* amorphous ZrO2 on amorphous Al2O3, mean line of the regular Al atoms inside the amorphous Al2O3 in a stack: PBEsol on HSE06 geometries (remark: one small model of the interface; the frozen core made Al's shifts 12% off in test molecules) standard deviation over atoms of the initial-state Al 2p shift 0.24 eV